Crystal; System; Method; Remark; Δz_max of the film's O beyond its outermost cations [Å]
w-Al₀.₆₇Sc₀.₃₃N(0001) capacitor (Al(111) electrodes, shorted, V = 0); 8 cation planes thick, ordered alloy with zigzag chains of the rarer cation, fcc Al strained to fit the film, abrupt single-domain model, with 1/3 N removed and 1/3 O added for each outermost cation at its top interface, polarized away from the top interface, at the interface that the polarization points away from; r²SCAN+rVV10; not checked against measurements; -0.04
W/o-Hf₀.₅Zr₀.₅O₂/W stack in short circuit ((001)-oriented Pca2_1 film, (110)-oriented metal); 8 cation planes thick, ordered alloy, bcc W strained to fit the film, abrupt single-domain model, polarization counted from cubic fluorite, with 1/2 F added for each outermost cation at its top interface, polarized away from the top interface, at the interface that the polarization points away from; r²SCAN+rVV10; not checked against measurements; 1.80
Mo/o-Hf₀.₅Zr₀.₅O₂/Mo stack in short circuit ((001)-oriented Pca2_1 film, (110)-oriented metal); 8 cation planes thick, ordered alloy, bcc Mo strained to fit the film, abrupt single-domain model, polarization counted from cubic fluorite, with 1/2 O removed and 1/2 F added for each outermost cation at its top interface, polarized toward the top interface, at the interface that the polarization points toward; r²SCAN+rVV10; not checked against measurements; 0.77